Task: estimate the PET-OMat-S (machine-learned potential) result for hexagonal Zr₂Te [P6₃/mmc].
Answer: Hill-averaged shear modulus GH 55.52 GPa, isotropic Young's modulus in the Voigt–Reuss–Hill (VRH) scheme 137.1 GPa, elastic stiffness constant C11 127.6 GPa, elastic stiffness constant C12 48.63 GPa, elastic stiffness constant C13 56.87 GPa and elastic stiffness constant C33 221.9 GPa

Task: estimate the MACE-MPA-0 (machine-learned potential) result for Cd2SeO [P-4m2].
Answer: Hill-averaged shear modulus GH 12.08 GPa, isotropic Young's modulus in the Voigt–Reuss–Hill (VRH) scheme 33.85 GPa, elastic stiffness constant C11 93.04 GPa, elastic stiffness constant C12 51.45 GPa, elastic stiffness constant C13 55.44 GPa and elastic stiffness constant C33 52.22 GPa

Q: What does PET-OMAD-S+D3(BJ) (machine-learned potential) give for orthorhombic ordered InP₀.₂₅As₀.₇₅ [Amm2]?
A: The Hill-averaged shear modulus GH is 26.38 GPa, the isotropic Young's modulus in the Voigt–Reuss–Hill (VRH) scheme is 69.28 GPa, the Poisson's ratio (Voigt–Reuss–Hill average) is 0.313, the Vickers hardness HV from an empirical formula is 3.984 GPa, the polycrystalline longitudinal sound velocity is 4.173 km/s and the shear sound speed (polycrystalline) is 2.177 km/s.

Q: What does PET-OMAD-S (machine-learned potential) give for MgHg3Se4 [R3m]?
A: The Hill-averaged shear modulus GH is 13.02 GPa, the isotropic Young's modulus in the Voigt–Reuss–Hill (VRH) scheme is 35.84 GPa, the elastic stiffness constant C11 is 71.92 GPa, the elastic stiffness constant C12 is 40.55 GPa, the elastic stiffness constant C13 is 34.41 GPa and the elastic stiffness constant C33 is 73.33 GPa.

Task: estimate the r²SCAN result for orthorhombic Ga₄N₃P [Amm2].
Answer: Hill-averaged shear modulus GH 83.76 GPa, isotropic Young's modulus in the Voigt–Reuss–Hill (VRH) scheme 211.4 GPa, Poisson's ratio (Voigt–Reuss–Hill average) 0.262, Vickers hardness HV from an empirical formula 12.65 GPa, polycrystalline longitudinal sound velocity 6.923 km/s and shear sound speed (polycrystalline) 3.931 km/s

Task: estimate the MACE-MPA-0 (machine-learned potential) result for Hf8Ru3Zn [P4/mmm].
Answer: Hill-averaged shear modulus GH 58.21 GPa, isotropic Young's modulus in the Voigt–Reuss–Hill (VRH) scheme 154.6 GPa, elastic stiffness constant C11 247.7 GPa, elastic stiffness constant C12 94.28 GPa, elastic stiffness constant C13 112.1 GPa and elastic stiffness constant C33 215.9 GPa

Task: estimate the PET-OMat-S (machine-learned potential) result for Yb4SiSe3 [P2/c].
Answer: Hill-averaged shear modulus GH 41.19 GPa, isotropic Young's modulus in the Voigt–Reuss–Hill (VRH) scheme 104.7 GPa, Γ-point frequency of the computational cell's topmost phonon branch 329.3 1/cm, E − E(I4/mmm ordering) 1.618 meV per atom, Poisson's ratio (Voigt–Reuss–Hill average) 0.271 and polycrystalline longitudinal sound velocity 3.896 km/s

Task: estimate the GGA-PBEsol result for tetragonal AlCd₂AgS₄ [I-42m].
Answer: Hill-averaged shear modulus GH 19.18 GPa, isotropic Young's modulus in the Voigt–Reuss–Hill (VRH) scheme 52.54 GPa, elastic stiffness constant C11 83.88 GPa, elastic stiffness constant C12 59.78 GPa and elastic stiffness constant C13 59.41 GPa

Q: What does MACE-MPA-0 (machine-learned potential) give for tetragonal AuCuCs₂Cl₂Br₄ [I4/mmm]?
A: The Hill-averaged shear modulus GH is 4.24 GPa, the isotropic Young's modulus in the Voigt–Reuss–Hill (VRH) scheme is 11.40 GPa, the elastic stiffness constant C11 is 19.36 GPa, the elastic stiffness constant C12 is 13.87 GPa, the elastic stiffness constant C13 is 4.02 GPa and the elastic stiffness constant C33 is 27.35 GPa.

Task: estimate the GGA-PBEsol result for pseudocubic Si3P4 [P-43m].
Answer: Hill-averaged shear modulus GH 56.33 GPa, isotropic Young's modulus in the Voigt–Reuss–Hill (VRH) scheme 134.9 GPa, elastic stiffness constant C11 128.4 GPa, elastic stiffness constant C12 47.20 GPa and elastic stiffness constant C44 70.13 GPa

Task: estimate the PET-OMat-S (machine-learned potential) result for tetragonal NiCo₃ [I4/mmm].
Answer: Hill-averaged shear modulus GH 95.04 GPa, isotropic Young's modulus in the Voigt–Reuss–Hill (VRH) scheme 241.5 GPa, elastic stiffness constant C11 246.0 GPa, elastic stiffness constant C12 137.7 GPa, elastic stiffness constant C13 141.3 GPa and elastic stiffness constant C33 246.6 GPa

Task: estimate the r²SCAN result for zinc-blende BeSe [F-43m].
Answer: Hill-averaged shear modulus GH 56.35 GPa, isotropic Young's modulus in the Voigt–Reuss–Hill (VRH) scheme 137.0 GPa, elastic stiffness constant C11 134.4 GPa, elastic stiffness constant C12 53.01 GPa and elastic stiffness constant C44 70.06 GPa

Q: What does EAM (force field) give for Ag8Cu [P-3m1]?
A: The Hill-averaged shear modulus GH is 32.01 GPa, the isotropic Young's modulus in the Voigt–Reuss–Hill (VRH) scheme is 87.39 GPa, the elastic stiffness constant C11 is 164.8 GPa, the elastic stiffness constant C12 is 86.29 GPa, the elastic stiffness constant C13 is 74.57 GPa and the elastic stiffness constant C33 is 169.1 GPa.

Task: estimate the SevenNet-0 (machine-learned potential) result for cubic Fe₃Sn [Pm-3m].
Answer: Hill-averaged shear modulus GH 61.89 GPa, isotropic Young's modulus in the Voigt–Reuss–Hill (VRH) scheme 163.9 GPa, elastic stiffness constant C11 209.6 GPa, elastic stiffness constant C12 128.0 GPa, elastic stiffness constant C44 81.82 GPa and Poisson's ratio (Voigt–Reuss–Hill average) 0.324

Task: estimate the PET-OMat-S (machine-learned potential) result for rhombohedral Mg₃CdS₃Te [R3m].
Answer: Hill-averaged shear modulus GH 16.89 GPa, isotropic Young's modulus in the Voigt–Reuss–Hill (VRH) scheme 45.29 GPa, elastic stiffness constant C11 73.46 GPa, elastic stiffness constant C12 36.16 GPa, elastic stiffness constant C13 32.10 GPa and elastic stiffness constant C33 78.49 GPa

Q: What does Stillinger-Weber (force field) give for rhombohedral Zn₆CdS₇ [R3m]?
A: The Hill-averaged shear modulus GH is 26.40 GPa, the isotropic Young's modulus in the Voigt–Reuss–Hill (VRH) scheme is 71.09 GPa, the elastic stiffness constant C11 is 112.1 GPa, the elastic stiffness constant C12 is 55.28 GPa, the elastic stiffness constant C13 is 59.38 GPa and the elastic stiffness constant C33 is 123.0 GPa.